Calculated properties

Formula, Space group, Case, Method, Remark, Total energy with respect to the R3 configuration with 100% unlike-atom pairs [meV/atom]
rhombohedral PbBi2ZrO6, R3, "ordered, space group R3, 40% unlike pairs", LDA, -, -17.43
rhombohedral InGa2AlO6, R3, "ordered, space group R3, 50% unlike pairs", PBE, -, 8.928
rhombohedral Li2TaNbO6, R3, "ordered, space group R3, 54% unlike pairs", r2SCAN, doubtful: it includes the strain energy of another functional's geometry, 100.1
rhombohedral Sc2InGaO6, R3, "ordered, space group R3, 62% unlike pairs", PBE0, doubtful: it includes the strain energy of another functional's geometry, 5.345
rhombohedral Y2LuScO6, R3, "ordered, space group R3, 23% unlike pairs", PBEsol, doubtful: it includes the strain energy of another functional's geometry, 14.13